DFT results

* the gas-phase dissociative ionization e⁻ + W(O)H2 → WH2 + O⁺ + 2 e⁻: B2GP-PLYP-D3(BJ)//ωB97X-D3(BJ) (remark: not checked against measurements) thermodynamic threshold (T = 0 K) 21.48 eV
* the gas-phase dissociative electron attachment e⁻ + GeH2(PMe3) → GeH(PMe3) + H⁻: CCSD(T)//ωB97X-D3(BJ) (remark: not checked against measurements) thermodynamic threshold (T = 0 K) 2.25 eV
* dissociative attachment process e + SnCl3(NCO) → Cl + SnCl2(NCO)⁻ in the gas phase: PBE0-D3(BJ)//ωB97X-D3(BJ) (remark: not checked against measurements) thermodynamic threshold (T = 0 K) -0.57 eV
* gas-phase electron-impact dissociative ionization ZrI2 + e⁻ → I⁺ + ZrI + 2e⁻: ωB97M-V//ωB97X-D3(BJ) (remark: not checked against measurements; includes a large, rough spin-orbit shift; a ground state's spin is unsure) thermodynamic threshold (T = 0 K) 14.12 eV
* the gas-phase dissociative ionization e⁻ + WHF2 → WHF + F⁺ + 2 e⁻: PBE0-D3(BJ)//ωB97X-D3(BJ) (remark: not checked against measurements; a ground state's spin is unsure) thermodynamic threshold (T = 0 K) 23.18 eV
* La⁻ + F channel of DEA to gaseous LaF: B2GP-PLYP-D3(BJ)//ωB97X-D3(BJ) (remark: not checked against measurements; an atom's spin-orbit lowering may be too small) thermodynamic threshold (T = 0 K) 6.32 eV
* gas-phase dissociative electron attachment e⁻ + Nb(O)Me3 → Nb(O)Me2 + CH3⁻: ωB97M-V//ωB97X-D3(BJ) (remark: not checked against measurements) thermodynamic threshold (T = 0 K) 3.04 eV
* ionizing collision of an electron with a free ZnF molecule yielding Zn + F⁺ + 2e: r2SCAN-D4//ωB97X-D3(BJ) (remark: not checked against measurements) thermodynamic threshold (T = 0 K) 20.64 eV
* dissociative electron capture by gaseous Mo(CO)3(PH3) to form the Mo(CO)3⁻ anion and neutral PH3: ωB97M-V//ωB97X-D3(BJ) (remark: not checked against measurements) thermodynamic threshold (T = 0 K) 0.14 eV
* gas-phase dissociative electron attachment e⁻ + AlCl2(NMe2) → AlCl2⁻ + NMe2: ωB97M-V//ωB97X-D3(BJ) (remark: not checked against measurements) thermodynamic threshold (T = 0 K) 1.62 eV
* dissociative attachment process e + C4H2 → H + CHCCC⁻ in the gas phase, parent molecule: butadiyne: CCSD(T)//ωB97X-D3(BJ) (remark: not checked against measurements) thermodynamic threshold (T = 0 K) 2.10 eV
* gas-phase dissociative electron attachment e⁻ + Si(NMe2)3(OMe) → Si(NMe2)3 + OCH3⁻: B2GP-PLYP-D3(BJ)//ωB97X-D3(BJ) (remark: not checked against measurements) thermodynamic threshold (T = 0 K) 3.68 eV